crystal & system & functional & remark & E_a (forward) [eV] & reverse barrier [eV] & total-energy change from initial to final state [eV] \\
\hline
O vacancy near the interface of SiO2 with the polar basal-plane faces of 4H-SiC, model 3 & 0.6 Å into the amorphous SiO2 from interface 2, the C face, (000-1), of 4H-SiC against SiO2, total charge 0, reaction: Si-C + HF → Si-F + H-C & r²SCAN & one path at one site in one model; may include a change elsewhere in the stack; not checked against measurements & 2.50 & 3.33 & -0.83 \\
a Ga dangling bond (backed by two As and one O) near the interface of Al2O3 on cation-terminated In0.5Ga0.5As(001) & 0.5 Å into the In0.5Ga0.5As from interface 2, the lower cation-terminated (001) face of In0.5Ga0.5As against Al2O3, total charge 0, reaction: Ga-H + NH3 → Ga-NH2 + H2 & HISS & one path at one site in one model; not checked against measurements & 1.65 & 1.30 & 0.35 \\